Computed values

- Na3AgBr4 in Pm-3m, no. 221, element: Ag: r²SCAN+rVV10, harmonic RMS displacement of Ag along one axis at 298 K (r2SCAN) 0.175 Å